Calculated properties

[r²SCAN+D3(BJ)] PtSSe [P3m1], neutral Se interstitial, 36-atom cell: density of states within about 0.4 eV of the Fermi level = 0.169 states/eV per atom
[optB88-vdW] NaBaAgSnSe4 [I-4] (remark: doubtful: it includes the strain energy of another functional's geometry): formation energy = -0.9 eV per atom
[r2SCAN] Mo3RuCo2Si3 [P3m1], (11-20) surface, 7.9 Å film: mean distance to the nearest neighbour = 2.318 Å, distance between the film's outermost nuclei = 6.064 Å, shortest distance between two atoms = 2.246 Å
[HSE06] YbPt3 [Pm-3m]: density of states within about 0.2 eV of the Fermi level = 1.666 states/eV per atom, mean Fermi velocity = 2.195 10⁵ m/s
[HSE06] Ca4CuGa [I422], neutral Cu vacancy, 24-atom cell: density of states within about 0.4 eV of the Fermi level = 0.688 states/eV per atom
[r2SCAN] HfSbTe(100) [Immm], film 5.8 angstroms in thickness: work function = 4.0 eV
[PBEsol] MgScCu2(110) [Fm-3m], film 6.7 angstroms in thickness: theoretical band gap = 0.0 eV
[SevenNet-0 (machine-learned potential)] VCr2Rh5 [I4/mmm]: shear modulus (Hill average) = 55.99 GPa, Young's modulus (Hill average) = 155.8 GPa, elastic constant C11 = 348.7 GPa, elastic constant C12 = 127.4 GPa, elastic constant C13 = 227.8 GPa, elastic constant C33 = 289.1 GPa
[PBEsol] perovskite RbMnF3 [Pm-3m] (remark: not the ground state): largest spin moment on one atom = 4.565 μB, magnetocrystalline anisotropy (positive for an easy axis) = 0.000 meV/atom, magnetocrystalline anisotropy per volume (positive for an easy axis) = 0.000 MJ/m³, orbital moment of the most magnetic element = 0.000 μB
[SG4] Cd2Pb4Sn6Te10SeS [P1] (remark: doubtful: it includes the strain energy of another functional's geometry): energy of mixing from CdPb2Sn3Te5Se and CdPb2Sn3Te5S in the Cm structure = 0.130 meV/atom
[mBEEF] ScRu2Bi(110) [Fm-3m], film 4.5 angstroms in thickness: work function = 3.6 eV
[MACE-MPA-0 (machine-learned potential)] CsRbAu2O2 [Immm]: volume = 27 Å³ per atom
[MACE-MPA-0 (machine-learned potential)] CaRh2Ge2 [I4/mmm]: volume = 18 Å³ per atom
[r²SCAN+D3(BJ)-ATM] Ba2SrHf2O7 [I4/mmm], neutral barium monovacancy, supercell of 24 atoms: net spin moment of the cell = 2 μB, largest spin moment on one atom = 0.272 μB
[r²SCAN+SOC] CaYPd6 [P-6m2], neutral interstitial hydrogen atom, supercell of 24 atoms: density of states within about 0.4 eV of the Fermi level = 0.569 states/eV per atom
[r2SCAN] Hf3Zr2VN6 [P4mm], neutral vanadium monovacancy, supercell of 48 atoms (remark: not the ground state): density of states within about 0.4 eV of the Fermi level = 0.257 states/eV per atom, spin polarisation near the Fermi level = 3.86 %, net spin moment of the cell = 5.564 μB, largest spin moment on one atom = 1.837 μB